Relaxed structures from a DFT study of interstitial Ag at the Zn core of the 30° Shockley partial in ZnS (F-43m)

They can include metastable forms and reference structures, such as a clean host or a free molecule. Learned potentials proposed many of the starting structures, and made any amorphous part.

The defect in the dipole's cell (AgS288Zn288, charge -1), relaxed in r2SCAN:
577
Lattice="20.4859 -18.6917 0.9476 19.2474 18.6917 -1.1336 0 0 15.2456" pbc="T T T"
Zn 12.67 9.669 -0.462
Zn 25.905 9.76 -0.524
S 12.694 12.024 -0.459
S 25.896 12.072 -0.484
S 21.558 5.83 -0.369
Zn 17.11 6.575 -0.367
Zn 23.745 6.625 -0.43
S 17.101 8.918 -0.398
S 23.715 8.949 -0.443
Zn 19.303 9.705 -0.395
S 19.315 12.041 -0.372
Zn 14.909 12.796 -0.384
Zn 21.52 12.841 -0.401
Zn 21.626 3.499 -0.29
S 21.553 15.172 -0.333
Zn 17.18 15.935 -0.293
S 24.05 -0.392 -0.091
Zn 19.609 0.384 -0.101
Zn 12.992 0.324 -0.026
Zn 17.558 -2.729 0.087
Zn 24.192 -2.725 0.09
S 15.39 -3.52 0.166
S 28.763 -3.417 0.195
Zn 28.741 -5.797 0.294
Zn 29.436 0.754 0.338
S 13.266 -6.656 0.359
Zn 11.035 -2.735 0.389
Zn 31.039 -2.782 0.548
Zn 8.856 -5.841 0.558
S 8.84 -3.544 0.641
S 35.444 -3.55 0.638
Zn 4.518 -2.709 0.746
S 37.792 -0.416 0.766
Zn 35.618 0.374 0.806
S 4.587 -0.376 0.852
Zn 2.427 0.409 0.919
S 31.468 -0.484 0.951
Zn 9.139 0.304 0.965
S 35.745 2.706 0.991
Zn 4.837 3.514 1.097
Zn 31.444 3.582 1.131
S 9.327 2.672 1.221
S 31.457 5.89 1.192
Zn 7.124 6.59 1.252
S 29.27 2.866 1.38
S 11.562 5.757 1.412
Zn 27.03 6.677 1.352
S 27.011 8.987 1.372
Zn 24.812 12.867 1.431
Zn 11.574 3.369 1.461
Zn 24.922 3.513 1.521
S 18.242 5.819 1.544
S 24.86 5.84 1.47
Zn 13.767 6.538 1.491
Zn 20.435 6.603 1.531
S 13.778 8.896 1.453
S 20.413 8.936 1.509
Zn 15.984 9.677 1.504
Zn 22.61 9.732 1.466
S 16.009 12.024 1.522
S 22.611 12.058 1.497
Zn 18.218 12.813 1.538
S 16.12 2.704 1.601
S 22.75 2.717 1.622
Zn 18.304 3.482 1.623
S 18.264 15.152 1.607
Zn 20.478 15.958 1.582
S 20.733 -0.4 1.816
S 27.289 -0.396 1.801
Zn 16.312 0.37 1.811
Zn 22.904 0.39 1.782
S 14.167 -0.415 1.883
S 23.087 -15.946 2.031
S 18.686 -3.508 2.001
S 25.325 -3.515 2.023
Zn 20.868 -2.729 1.976
Zn 27.508 -2.739 2.03
Zn 18.702 -15.18 2.065
S 18.765 -12.848 2.133
S 25.377 -12.831 2.119
Zn 20.971 -12.059 2.104
S 20.986 -9.723 2.121
Zn 23.192 -8.951 2.124
S 16.556 -6.62 2.148
S 23.179 -6.611 2.086
Zn 25.384 -5.858 2.117
Zn 18.743 -5.835 2.088
Zn 14.259 -2.733 2.067
Zn 14.41 -12.047 2.217
S 27.623 -9.74 2.191
Zn 16.585 -8.94 2.169
S 29.849 -6.613 2.221
S 14.395 -9.736 2.254
Zn 29.837 -8.983 2.277
Zn 12.157 -5.874 2.271
S 12.124 -3.586 2.259
Zn 9.969 -8.94 2.396
S 9.953 -6.636 2.446
Zn 32.082 -5.917 2.399
S 32.134 -3.567 2.478
S 5.58 -3.508 2.638
Zn 34.366 -2.786 2.559
Zn 7.795 -2.697 2.567
S 7.836 -0.39 2.75
Ag 29.547 -0.415 2.736
Zn 38.889 0.39 2.683
S 1.327 -0.394 2.819
S 34.612 -0.448 2.761
Zn 5.708 0.406 2.762
Zn 32.517 0.442 2.826
Zn 34.714 3.525 2.915
S 5.933 2.745 3.003
S 32.51 2.742 3.033
Zn 8.204 3.433 3.112
Zn 30.343 6.666 3.102
Zn 28.139 3.616 3.25
S 8.222 5.805 3.166
S 28.137 5.918 3.257
Zn 10.448 6.541 3.301
S 10.455 8.913 3.25
Zn 25.902 9.762 3.282
S 25.895 12.073 3.325
S 12.764 2.664 3.408
S 14.91 5.798 3.408
S 21.554 5.831 3.438
Zn 17.108 6.575 3.442
Zn 23.74 6.626 3.37
S 17.1 8.917 3.413
S 23.713 8.95 3.365
Zn 12.672 9.66 3.355
Zn 19.302 9.705 3.415
S 12.7 12.015 3.365
S 19.315 12.041 3.439
Zn 14.916 12.785 3.435
Zn 21.52 12.841 3.409
S 19.442 2.714 3.541
S 26.014 2.733 3.457
Zn 14.952 3.448 3.485
Zn 21.62 3.502 3.512
S 21.554 15.172 3.478
Zn 17.19 15.929 3.526
Zn 26.132 0.413 3.646
S 10.931 -0.545 3.696
S 17.442 -0.403 3.731
S 23.994 -0.408 3.725
Zn 19.606 0.385 3.704
Zn 12.99 0.324 3.784
Zn 22 -15.17 3.94
S 21.999 -3.506 3.897
Zn 17.557 -2.729 3.898
Zn 24.193 -2.738 3.913
S 19.784 -15.965 3.966
S 22.066 -12.831 4.007
Zn 17.687 -12.054 4.047
Zn 24.283 -12.058 4.024
S 24.305 -9.712 4.035
Zn 19.883 -8.944 4.028
S 19.862 -6.613 3.996
S 26.525 -6.597 4.04
Zn 22.057 -5.841 3.985
S 15.389 -3.52 3.977
S 28.745 -3.445 4.011
S 15.488 -12.848 4.117
S 17.686 -9.728 4.071
Zn 26.522 -8.957 4.088
Zn 15.438 -5.837 4.056
Zn 28.738 -5.836 4.109
Zn 13.285 -8.961 4.167
S 13.264 -6.657 4.17
Zn 11.034 -2.735 4.2
S 11.079 -9.718 4.289
Zn 8.855 -5.841 4.367
Zn 31.007 -2.848 4.379
S 35.455 -3.561 4.463
S 8.839 -3.544 4.452
Zn 4.518 -2.708 4.556
S 37.821 -0.423 4.601
S 4.589 -0.375 4.664
S 31.203 -0.429 4.689
Zn 2.43 0.409 4.732
Zn 35.669 0.389 4.67
Zn 9.139 0.304 4.775
S 35.766 2.717 4.819
Zn 4.838 3.515 4.908
Zn 31.477 3.604 4.941
S 9.327 2.672 5.032
S 31.447 5.899 5.002
Zn 7.125 6.59 5.064
Zn 29.242 0.657 5.204
S 29.264 2.888 5.182
S 11.562 5.756 5.224
Zn 27.018 6.688 5.16
S 27.008 8.993 5.18
Zn 24.811 12.87 5.24
Zn 11.575 3.368 5.273
Zn 24.887 3.537 5.339
S 24.848 5.856 5.28
Zn 13.768 6.534 5.305
Zn 20.431 6.605 5.339
S 13.78 8.893 5.269
S 20.412 8.937 5.319
Zn 15.987 9.672 5.319
Zn 22.607 9.734 5.274
S 16.014 12.018 5.34
S 22.61 12.06 5.307
S 16.116 2.703 5.411
S 22.729 2.72 5.432
Zn 18.299 3.483 5.431
S 18.239 5.819 5.354
Zn 18.223 12.808 5.352
S 18.271 15.147 5.424
Zn 20.483 15.956 5.397
S 20.714 -0.402 5.629
S 27.304 -0.389 5.617
Zn 16.306 0.37 5.619
Zn 22.875 0.396 5.605
S 14.162 -0.416 5.693
S 23.088 -15.945 5.843
S 18.683 -3.51 5.812
S 25.357 -3.488 5.839
Zn 20.865 -2.731 5.789
Zn 18.724 -15.172 5.885
S 18.771 -12.841 5.948
S 25.378 -12.83 5.931
Zn 20.978 -12.053 5.917
S 20.991 -9.717 5.933
Zn 23.197 -8.943 5.937
S 23.188 -6.601 5.898
Zn 18.742 -5.836 5.9
Zn 25.393 -5.84 5.935
Zn 14.258 -2.734 5.878
Zn 27.567 -2.746 5.891
Zn 14.41 -12.043 6.03
S 27.624 -9.739 6.003
Zn 16.584 -8.94 5.981
S 16.555 -6.62 5.96
S 29.851 -6.615 6.037
S 14.392 -9.734 6.066
Zn 29.84 -8.987 6.091
Zn 12.157 -5.873 6.082
S 12.123 -3.587 6.069
Zn 9.968 -8.938 6.206
Zn 32.08 -5.906 6.211
S 9.952 -6.635 6.256
S 32.123 -3.542 6.291
S 5.58 -3.506 6.449
Zn 34.361 -2.781 6.365
Zn 7.796 -2.696 6.378
S 34.487 -0.427 6.531
Zn 38.909 0.393 6.511
S 1.34 -0.397 6.637
S 7.838 -0.39 6.562
Zn 5.71 0.406 6.574
Zn 32.385 0.469 6.686
Zn 34.713 3.53 6.732
S 5.934 2.746 6.815
S 32.492 2.763 6.845
Zn 8.205 3.433 6.923
Zn 30.343 6.674 6.925
S 8.223 5.805 6.978
Zn 28.107 3.645 7.086
S 28.133 5.933 7.061
Zn 10.45 6.54 7.113
S 10.458 8.912 7.062
Zn 25.898 9.77 7.092
S 25.894 12.079 7.135
S 12.765 2.664 7.221
S 14.912 5.796 7.222
S 21.547 5.836 7.249
Zn 23.728 6.638 7.184
S 17.103 8.914 7.227
S 23.71 8.959 7.176
Zn 12.671 9.668 7.166
Zn 19.305 9.702 7.229
S 12.697 12.025 7.174
Zn 14.914 12.793 7.243
Zn 21.523 12.839 7.223
S 25.994 2.749 7.257
Zn 14.955 3.446 7.299
Zn 21.602 3.509 7.325
Zn 17.111 6.572 7.257
S 19.319 12.038 7.254
S 21.558 15.17 7.292
Zn 17.185 15.931 7.333
S 19.429 2.714 7.351
S 10.933 -0.544 7.509
S 17.427 -0.406 7.541
S 23.998 -0.401 7.522
Zn 19.585 0.385 7.513
Zn 26.13 0.44 7.476
Zn 12.993 0.324 7.598
S 22.003 -3.502 7.707
Zn 17.553 -2.731 7.709
Zn 24.197 -2.735 7.728
S 19.794 -15.963 7.785
Zn 22.008 -15.167 7.755
S 22.069 -12.829 7.82
Zn 24.285 -12.056 7.836
S 24.306 -9.71 7.847
Zn 19.884 -8.943 7.84
S 19.863 -6.612 7.807
Zn 22.059 -5.838 7.798
S 15.385 -3.522 7.788
S 28.751 -3.45 7.834
S 15.482 -12.844 7.929
Zn 17.685 -12.053 7.86
S 17.685 -9.727 7.882
Zn 26.523 -8.953 7.9
S 26.527 -6.594 7.853
Zn 15.437 -5.837 7.868
Zn 28.74 -5.83 7.928
Zn 13.284 -8.96 7.981
S 13.263 -6.656 7.981
Zn 11.035 -2.735 8.012
S 11.077 -9.713 8.1
Zn 8.856 -5.84 8.179
Zn 30.986 -2.778 8.187
S 35.448 -3.551 8.267
S 8.839 -3.543 8.263
Zn 4.521 -2.709 8.37
S 37.781 -0.417 8.393
S 4.594 -0.376 8.478
S 31.166 -0.405 8.475
Zn 2.437 0.41 8.549
Zn 35.613 0.379 8.454
Zn 9.14 0.304 8.588
S 35.754 2.709 8.626
Zn 4.841 3.515 8.721
S 9.328 2.673 8.844
Zn 31.458 3.604 8.779
S 31.44 5.9 8.819
Zn 7.126 6.59 8.876
Zn 29.237 0.638 8.996
S 29.245 2.88 8.965
S 11.563 5.757 9.036
Zn 27.008 6.703 8.971
S 27.005 9.006 8.987
Zn 11.576 3.369 9.085
S 24.84 5.866 9.086
Zn 13.769 6.537 9.116
S 13.78 8.896 9.078
S 20.414 8.935 9.134
Zn 15.987 9.676 9.129
Zn 22.61 9.733 9.092
S 16.012 12.023 9.148
S 22.612 12.059 9.121
Zn 24.813 12.868 9.055
S 16.119 2.703 9.227
S 22.714 2.722 9.235
Zn 24.867 3.549 9.155
S 18.242 5.817 9.17
Zn 20.434 6.602 9.16
Zn 18.221 12.811 9.162
S 18.268 15.15 9.231
Zn 20.48 15.957 9.206
Zn 18.304 3.481 9.252
S 20.694 -0.406 9.429
S 27.295 -0.396 9.374
Zn 16.311 0.369 9.438
Zn 22.848 0.397 9.398
S 14.165 -0.416 9.508
S 18.68 -3.512 9.622
Zn 20.862 -2.734 9.6
S 23.092 -15.945 9.657
Zn 18.712 -15.176 9.696
S 25.379 -12.83 9.742
Zn 20.974 -12.055 9.729
S 20.989 -9.719 9.745
Zn 23.195 -8.944 9.749
S 23.186 -6.602 9.71
Zn 18.74 -5.838 9.711
Zn 25.392 -5.839 9.75
S 25.353 -3.489 9.652
Zn 14.258 -2.733 9.691
Zn 27.565 -2.747 9.709
S 18.767 -12.844 9.759
Zn 14.404 -12.045 9.848
S 27.625 -9.74 9.813
Zn 16.582 -8.942 9.793
S 16.553 -6.622 9.771
S 29.852 -6.619 9.848
S 14.39 -9.735 9.878
Zn 29.841 -8.986 9.903
Zn 12.157 -5.872 9.896
S 12.123 -3.586 9.882
Zn 9.968 -8.935 10.021
Zn 32.074 -5.883 10.019
S 9.953 -6.633 10.068
S 32.113 -3.528 10.087
Zn 34.348 -2.77 10.173
Zn 7.797 -2.696 10.191
S 5.582 -3.507 10.263
S 34.486 -0.426 10.334
Zn 38.888 0.39 10.306
S 1.326 -0.395 10.441
S 7.84 -0.39 10.374
Zn 5.713 0.406 10.388
Zn 32.335 0.406 10.44
Zn 34.681 3.514 10.541
S 5.935 2.745 10.627
S 32.48 2.729 10.65
Zn 8.206 3.434 10.736
Zn 30.335 6.672 10.747
S 8.223 5.805 10.789
Zn 28.099 3.655 10.881
S 28.121 5.949 10.856
Zn 10.449 6.542 10.925
S 10.457 8.914 10.875
Zn 25.902 9.765 10.911
S 25.896 12.076 10.95
S 12.766 2.665 11.033
S 25.978 2.752 11.043
S 14.912 5.798 11.033
Zn 23.738 6.631 11.009
S 17.102 8.917 11.038
S 23.714 8.954 10.992
Zn 12.67 9.671 10.974
Zn 19.304 9.704 11.041
S 12.696 12.026 10.976
Zn 21.522 12.84 11.035
Zn 14.955 3.448 11.112
S 21.555 5.83 11.066
Zn 17.111 6.574 11.069
S 19.317 12.04 11.064
Zn 14.91 12.797 11.052
S 21.555 15.171 11.102
Zn 17.18 15.933 11.141
Zn 26.084 0.438 11.21
S 19.442 2.712 11.17
Zn 21.62 3.5 11.153
S 10.934 -0.543 11.322
S 23.948 -0.405 11.303
Zn 19.606 0.383 11.339
S 17.441 -0.404 11.358
Zn 12.993 0.325 11.41
S 21.995 -3.508 11.516
Zn 17.556 -2.73 11.521
Zn 24.19 -2.731 11.538
S 19.787 -15.966 11.593
Zn 22.001 -15.169 11.566
S 22.066 -12.831 11.631
Zn 24.283 -12.059 11.647
S 19.859 -6.616 11.618
Zn 22.055 -5.842 11.609
S 15.388 -3.521 11.6
S 28.76 -3.456 11.637
S 15.478 -12.854 11.74
Zn 17.677 -12.059 11.671
S 17.682 -9.732 11.693
S 24.305 -9.713 11.657
Zn 26.522 -8.955 11.709
Zn 19.88 -8.947 11.651
S 26.527 -6.599 11.663
Zn 15.438 -5.837 11.68
Zn 28.741 -5.822 11.735
Zn 13.284 -8.96 11.795
S 13.264 -6.656 11.793
Zn 11.036 -2.734 11.824
S 11.077 -9.712 11.913
Zn 8.857 -5.84 11.992
Zn 30.995 -2.715 11.988
S 35.446 -3.55 12.072
S 8.84 -3.543 12.076
Zn 4.519 -2.709 12.181
S 31.125 -0.387 12.25
S 37.784 -0.417 12.199
Zn 35.612 0.375 12.25
S 4.588 -0.376 12.287
Zn 9.141 0.304 12.4
Zn 2.429 0.408 12.354
S 35.747 2.707 12.431
Zn 4.838 3.514 12.532
Zn 31.395 3.569 12.57
S 31.441 5.883 12.626
S 9.328 2.672 12.656
S 29.206 2.876 12.709
Zn 7.125 6.591 12.687
S 11.563 5.757 12.847
Zn 27.026 6.686 12.793
S 27.01 8.995 12.804
Zn 11.576 3.369 12.896
S 24.856 5.849 12.905
Zn 13.768 6.539 12.926
S 13.779 8.897 12.886
S 20.414 8.935 12.945
Zn 15.985 9.678 12.939
Zn 22.611 9.732 12.905
S 22.612 12.058 12.933
Zn 24.813 12.867 12.867
S 27.165 -0.448 13.047
S 16.121 2.704 13.038
Zn 24.916 3.524 12.985
S 18.244 5.819 12.98
Zn 20.437 6.602 12.971
S 16.009 12.024 12.957
Zn 18.218 12.813 12.972
S 18.264 15.152 13.04
Zn 20.477 15.957 13.017
S 22.747 2.715 13.061
Zn 18.306 3.481 13.063
Zn 16.313 0.37 13.249
Zn 22.905 0.387 13.238
S 14.167 -0.415 13.319
S 20.731 -0.4 13.256
Zn 29.216 0.596 13.298
S 18.683 -3.51 13.434
Zn 20.865 -2.73 13.41
S 23.089 -15.946 13.466
Zn 18.702 -15.179 13.504
Zn 20.97 -12.059 13.539
S 23.178 -6.612 13.521
Zn 18.741 -5.837 13.522
S 25.334 -3.515 13.459
Zn 14.26 -2.733 13.502
Zn 27.537 -2.725 13.475
S 18.764 -12.847 13.569
S 25.378 -12.831 13.553
S 20.985 -9.723 13.556
S 27.625 -9.74 13.624
Zn 23.191 -8.951 13.56
Zn 16.58 -8.944 13.604
S 16.554 -6.623 13.583
Zn 25.383 -5.853 13.557
Zn 14.395 -12.054 13.657
S 14.391 -9.741 13.689
Zn 29.838 -8.981 13.715
S 29.85 -6.613 13.661
Zn 12.158 -5.873 13.707
S 12.125 -3.586 13.694
Zn 9.97 -8.937 13.835
Zn 32.076 -5.887 13.821
S 9.954 -6.634 13.881
S 32.124 -3.537 13.879
Zn 34.353 -2.76 13.98
Zn 7.796 -2.697 14.002
S 5.581 -3.508 14.074
S 34.502 -0.421 14.138
Zn 32.315 0.379 14.146
Zn 38.888 0.39 14.112
S 7.837 -0.39 14.185
Zn 5.709 0.405 14.198
S 1.326 -0.395 14.251
Zn 34.66 3.502 14.342
S 5.933 2.745 14.438
S 32.462 2.709 14.447
Zn 8.204 3.433 14.546
Zn 30.346 6.668 14.547
S 8.222 5.805 14.6
Zn 28.205 3.626 14.689
S 28.142 5.934 14.684
Zn 10.448 6.542 14.735
S 10.456 8.913 14.685
S 12.765 2.665 14.844
S 14.911 5.798 14.843
S 26.053 2.738 14.875
Zn 14.954 3.448 14.921
Zn 26.237 0.413 14.991
S 19.446 2.713 14.979
S 10.933 -0.544 15.132
S 17.444 -0.403 15.168
S 21.999 -3.503 15.328
S 19.785 -15.966 15.401
Zn 21.999 -15.17 15.375
S 22.066 -12.832 15.441
S 19.86 -6.614 15.43
Zn 22.056 -5.839 15.418
S 15.477 -12.862 15.548
Zn 17.674 -12.063 15.481
Zn 24.283 -12.058 15.458
S 17.682 -9.734 15.504
S 24.307 -9.712 15.468
Zn 26.525 -8.953 15.52
Zn 19.879 -8.946 15.462
S 26.532 -6.595 15.473
Zn 15.439 -5.836 15.491
Zn 13.287 -8.96 15.603
S 11.082 -9.714 15.724
